DFT results

At the PBEsol level, the neutral Se self-interstitial (Se_i) in TiSn3S7Se [#160] (24-atom simulation cell) (remark: doubtful) shows a net spin magnetisation per cell of 0.203 μB and a max. atomic spin moment m_s of 0.049 μB.

According to PBEsol, a Si-for-Sb substitution (Si_Sb) in cesium potassium silver antimonide CsKAgSb [#11] (1 of 8 replaced) has a net spin magnetisation per cell of 1 μB and a max. atomic spin moment m_s of 0.233 μB.

According to MGGAC, neutral Se on the Ag site (Se_Ag) (next to 3 Ag, 3 Se and 1 Te) in SrAg2SeTe [#156] (30-atom simulation cell) (remark: doubtful) has a net spin magnetisation per cell of 0.156 μB and a max. atomic spin moment m_s of 0.027 μB.

According to r²SCAN, Ba substituting for Sr in Sr2RuAlO6 [Fm-3m] (1 in 8) (remark: not the ground state) has a net spin magnetisation per cell of 12 μB and a max. atomic spin moment m_s of 1.957 μB.

At the r²SCAN level, neutral Bi on the La site (Bi_La) (site 2 of 2) in lanthanum bismuth iron oxide La2BiFeO6 [#146] (30-atom simulation cell) shows a net spin magnetisation per cell of 15 μB and a max. atomic spin moment m_s of 4.071 μB.

According to r²SCAN, Ir substituting for Te in TeO3 [R-3c] (1 in 8) has a net spin magnetisation per cell of 3.001 μB and a max. atomic spin moment m_s of 1.411 μB.

At the PBEsol level, a Pt-for-Ga substitution (Pt_Ga) (3-fold site) in Fe-Ga compound FeGa3 [#136] (4.17% Pt doping) (remark: doubtful: the moment doesn't fit the electron count, so bands are partly filled on this k-mesh) shows a net spin magnetisation per cell of 2.681 μB and a max. atomic spin moment m_s of 1.115 μB.

According to SOGGA11, a neutral In-site vacancy (V_In) (site 1 of 7) in In7GaTe3Se5 [#156] (48-atom simulation cell) (remark: doubtful) has a net spin magnetisation per cell of 0.323 μB and a max. atomic spin moment m_s of 0.029 μB.